Calculated properties

Q: What does r²SCAN give for an O atom (bonded to 4 Zn; 3.58 Å from the defect) at an O vacancy holding two H (charge 0; as two H on metals; the missing O was bonded to 4 Zn; nearest metals Zn at 1.7 Å, Zn at 1.8 Å, Zn at 2.8 Å, Zn at 2.9 Å and Zn at 3.7 Å) in amorphous Ga-Zn oxide (Ga:Zn = 1:5) (remark: not checked against measurements; a learned potential made the glass; with the core hole its sign may differ)?
A: The initial-state O 1s binding-energy shift (relative to its element's mean in the defect-free film) is -0.24 eV and the initial-state O 1s binding-energy shift (relative to the same atom without the defect) is -0.04 eV.

Q: What does rev-vdW-DF2 give for H–Si bond cleavage in adsorbed SiH on Co(0001), leaving H* and Si* (remark: the saddle is mainly another motion than the bond's breaking)?
A: The Si-H distance in the transition state (breaking bond) is 1.54 Å, the magnitude of the transition state's imaginary frequency (rigid slab) is 599 cm-1, the net Bader charge on the adsorbate in the transition state is 0.19 e and the zero-point correction to the forward barrier is -0.05 eV.

Q: What does r²SCAN ΔSCF on r²SCAN+rVV10 geometries give for a Mo atom (bonded to 2 O and 2 Cl, and to 2 N of the surface) of intact adsorbed MoO2Cl2 on Si(100)-(2×1), with one NH2 and one H on each dimer, and every NH2 on the same side of the row (coverage 0.85 per nm²) (remark: its lab check passed, but had no case like this; its calibration, in a metal, may not carry over; at best metastable, as a reacted form is lower; less sure, as electrons probably drifted into a level that the hole pulls down; functionals disagree widely; less sure for a transition metal in a compound)?
A: The core-level Mo 3d5/2 binding energy (from the vacuum level of the adsorbate-free surface, calibrated to one measured line) is 235.50 eV.

Q: What does r²SCAN+rVV10 give for the reaction SiHCl3(g) → SiHCl2* + Cl* (dissociative adsorption) at neighbouring atoms of two dimers in one row (bare Ge and bare Ge) on otherwise H-terminated Si(001)-(2×1) (2.36 nm² slab cell)?
A: The Si-Ge distance at the transition state (a bond that the reaction forms) is 2.82 Å, the Cl-Ge distance at the transition state (a bond that the reaction forms) is 2.77 Å, the Si-Cl distance at the transition state (a bond that the reaction breaks) is 2.14 Å and the lower bound on the transition state's imaginary frequency is 74 cm-1.

Task: estimate the r²SCAN result for Si-site S at the symmetric tilt grain boundary with (114) boundary plane and [1-10] tilt axis in C11b WSi2 (1 solute atom per 0.82 nm²) (remark: not checked against measurements).
Answer: Rice-Wang change in the work of separation per solute atom (negative if embrittling) (solute at its most stable site on either fracture surface) -1.76 eV, change in the work of separation per area (solute at its most stable site on either fracture surface) -0.35 J/m² and free-surface segregation energy from a substitutional site in bulk WSi2 (negative if bound) (solute at its most stable site on either fracture surface) -3.34 eV

Task: estimate the non-spin-polarized r²SCAN+rVV10//rev-vdW-DF2 result for the reaction CHNH2* → CHNH* + H* on Ru(10-11) (remark: the same calculation in rev-vdW-DF2 missed its lab check; these minima needn't be the lowest).
Answer: forward barrier from the local minimum just before the transition state 0.448 eV and reverse barrier from the local minimum just after the transition state 1.457 eV

Q: What does r²SCAN+rVV10 + transition-state theory with a kT/h prefactor give for a Ga DB (As_2O back-bonded) near Al2O3/GaAs(001) with Ga termination (0.5 Å into the GaAs from interface 2, the lower cation-terminated (001) face of GaAs against Al2O3, total charge 0, reaction: Ga• + H2O → Ga-OH + H) (remark: one path at one site in one model; the released atom ends up bonded, not free; the products have a lower arrangement; not checked against measurements)?
A: The log10 of the zero-point-corrected reverse rate per second (at 125 °C) is 7.5 and the log10 of the zero-point-corrected reverse rate per second (at 400 °C) is 9.9.

Task: estimate the rev-vdW-DF2 result for atomic Cl adsorbed on Rh(111) precovered with 15.9 Si per nm² (1.01 nm² cell).
Answer: shortest bond from adsorbate Cl to surface Si 2.12 Å

Task: estimate the PBEsol on rescaled r²SCAN geometries result for an unsupported (100) film with a thickness of 0.84 nm, made of PtSi (platinum silicide) (space group Pnma, No. 62) (12 atomic layers thick, terminated on each side by Si 0.96 Å above the next Pt plane before relaxation, current in the [001] direction at 300 K) (remark: not checked against measurements).
Answer: ballistic conductance per width 3.79 G₀/nm, ballistic conductance per cross-sectional area 0.351 ×10¹⁵ S/m², ratio to the bulk's ballistic conductance per area 0.881 and ratio to the bulk's conductivity (at the same constant relaxation time) 0.589

Task: estimate the LAK result for YRuB2 (space group Pnma) (r2SCAN structure, axes b < a < c).
Answer: product ρλ of resistivity and mean free path (constant mean free path, along a) 22.6 ×10⁻¹⁶ Ω m², product ρλ of resistivity and mean free path (constant mean free path, along b) 19.3 ×10⁻¹⁶ Ω m², product ρλ of resistivity and mean free path (constant mean free path, along c) 24.2 ×10⁻¹⁶ Ω m² and product ρλ of resistivity and mean free path (constant mean free path, from the conductivity's mean over directions) 21.8 ×10⁻¹⁶ Ω m²

Q: What does HISS give for an Au substitutional on Si (AuSi) in β-silicon nitride (space group P6_3/m, No. 176) (overall spin moment 1 μB when the defect charge is 0, 0 μB when it is -1) (remark: the spin is unsure)?
A: The mass-weighted displacement ΔQ between the charge states (0/-1) is 1.93 amu^½ Å and the largest displacement of an atom between the charge states (0/-1) is 0.16 Å.

Q: What does PBEsol on HSE06 geometries give for interstitial H (charge +1; 3.0 Å into the amorphous SiO2 from the interface; nearest its centre are H at 0.0 Å, O at 1.0 Å and O at 1.8 Å) in a stack of SiO2/Si(110) (remark: atoms' shifts narrowly missed their lab check; one small model of the interface)?
A: The initial-state O 1s binding-energy shift caused by the defect (one atom 1.0 Å from the defect's centre) is 3.25 eV, the initial-state O 1s binding-energy shift caused by the defect (one atom 1.8 Å from the defect's centre) is 1.30 eV, the initial-state Si 2p binding-energy shift caused by the defect (one atom 2.4 Å from the defect's centre, the lower in value of 2 sorts there) is 1.36 eV, the initial-state Si 2p binding-energy shift caused by the defect (one atom 2.4 Å from the defect's centre, the higher in value of 2 sorts there) is 1.43 eV, the initial-state O 1s binding-energy shift caused by the defect (one atom 2.7 Å from the defect's centre) is 0.59 eV and the initial-state O 1s binding-energy shift caused by the defect (one atom 2.8 Å from the defect's centre, the 3rd highest in value of 3 sorts there) is 0.55 eV.